Simulation summary

Compound, Symmetry, System, Functional, Remark, Formation energy from the elements [eV/atom]
ThSi2-type BaGe2, I41/amd, -, r2SCAN meta-GGA, -, -0.6
orthorhombic Pt3PdNi4, Pmm2, -, DFT (PBEsol), -, 0.0
monoclinic Ba4AlInSn2Bi2, Pm, -, PET-OMAD-S (machine-learned potential), -, -0.7
orthorhombic LaY2RhPd2Si3, Amm2, -, DFT (PBEsol), -, -0.9
trigonal PdRuF6, P-3, -, optPBE-vdW, doubtful: it includes the strain energy of another functional's geometry, -1.6
LaYMgAl, P4mm, -, BLYP, doubtful: it includes the strain energy of another functional's geometry, -0.3
rhombohedral HfTa2VC3, R3m, -, r2SCAN meta-GGA, -, -0.7
cubic Ti5Ru3, Im-3m, -, vdW-DF, doubtful: it includes the strain energy of another functional's geometry, -0.6
cubic VMnFeMg, P-43m, -, r2SCAN+rVV10, doubtful, 0.0
cubic TeSe, F-43m, -, AM05, -, 0.5
trigonal Co2Al3, P-3m1, -, rMS-RPBEl, -, -0.4
cubic Co3Sb, Pm-3m, -, r2SCAN meta-GGA, -, 0.3
orthorhombic Ni3Sn2In, Cmcm, -, vdW-DF2, doubtful: it includes the strain energy of another functional's geometry, 0.1
TaSn2S4Se2, C2/m, -, r2SCAN+rVV10, -, -0.7
Pb4TaNbO9, P3c1, -, DFT (PBEsol), -, -1.9
AuAgCl6, P312, -, rMS-RPBEl, -, 0.0
Ir2CoAl3, P4/mmm, -, r2SCAN-L, -, -0.9
orthorhombic NaAcPb2S4, Cmme, -, r2SCAN meta-GGA, -, -1.4
W4S2Se5Te, P3m1, -, DFT-LDA, -, -0.6
orthorhombic CGe2Si5, Pmm2, -, r2SCAN meta-GGA, -, 0.2
tetragonal Co3GaAl2, I4/mmm, "I4/mmm-type order, 56% pairs of dissimilar atoms", N12, -, -0.7
rhombohedral MnBO3, R-3c, -, r2SCAN meta-GGA, -, -2.3
tetragonal CaPdIn6, P4/mmm, -, r2SCAN meta-GGA, -, -0.4
trigonal Sc2Au4Cd3, P-3m1, -, LAK, doubtful: it includes the strain energy of another functional's geometry, -0.4